DFT results

| compound | case | method | remark | shift of the onset of the O K-edge absorption (relative to the same atom without the defect) [eV] | shift of the centroid of the O K-edge absorption (relative to the same atom without the defect) [eV] |
|---|---|---|---|---|---|
| amorphous InGaZnO₄ (a-InGaZnO₄) | O atom (neighbours Zn at 1.99 Å (which has 4 O), In at 2.15 Å (4 O), In at 2.18 Å (5 O), In at 2.34 Å (6 O); 1.94 Å from the defect) at an O vacancy (charge +2; the missing O was bonded to 2 In and 2 Zn; nearest metals Zn at 2.0 Å, In at 2.2 Å, In at 2.5 Å, Zn at 2.6 Å and Ga at 3.1 Å) | r2SCAN with half a core hole | such values missed their lab check; a learned potential made the glass; includes a lasting rearrangement of the glass | -0.12 | -0.27 |